Simulation summary

When FeMnSi2 (P2_1, #4) is calculated with r2SCAN meta-GGA, the volume is 11.4 A^3/atom.

When Sr2OTe (P4/nmm, #129) is calculated with HSEsol, the volume is 26.3 A^3/atom.

When Ce3CoGe3 (Imm2) is calculated with r2SCAN meta-GGA, the volume is 23.1 A^3/atom.

When PrCs3Sb2O6 (P-3m1, #164) is calculated with r2SCAN+rVV10, the volume is 22.7 A^3/atom.

We ran r2SCAN+U on V2Mg2CuO8 (P2_1/c, #14) and found that its volume is 11.1 A^3/atom.

When InPt5Si (P4/mmm, #123) is calculated with r2SCAN meta-GGA, the volume is 15.9 A^3/atom.

When FeLaCaSbO6 (P1, #1) is calculated with r2SCAN+U, the volume is 12.7 A^3/atom.

We ran r2SCAN meta-GGA on Ti2Co3Sn2 (R3m) and found that its volume is 15.2 A^3/atom.

When Ra3Ge4P6 (P21/m) is calculated with r2SCAN meta-GGA, the volume is 26.8 A^3/atom.

We ran r2SCAN meta-GGA on PdCaGe3 (I4mm, #107) and found that its volume is 19.8 A^3/atom.

We ran r2SCAN meta-GGA on Fe5Sb4 (Imm2, #44) and found that its volume is 17.4 A^3/atom.

We ran r2SCAN meta-GGA on InScTe3 (R3m, #160) and found that its volume is 34.1 A^3/atom.

When Fe7Li5O12 (C2, #5) is calculated with r2SCAN+U, the volume is 9.1 A^3/atom.

When Fe4CoGa (P3m1) is calculated with r2SCAN meta-GGA, the volume is 12.0 A^3/atom.

When AgSbTe (C2/m) is calculated with r2SCAN+rVV10, the volume is 27.9 A^3/atom.

We ran r2SCAN meta-GGA on MoZrN (P4/nmm, #129) and found that its volume is 13.5 A^3/atom.